DFT results

- bilayer of α-In2Se3 (fourfold side down) in AbBcA AbBcA stacking, site order: bottom to top, uppercase = anion: HSE06-D3(BJ) on r2SCAN+rVV10 geometries (remark: not checked against measurements; a layer's own planes slip at some shifts, so it may keep its form only by symmetry; sensitive to the layer spacing, which this method didn't relax) energy relative to AbBcA BcCaB stacking 157.18 meV per unit cell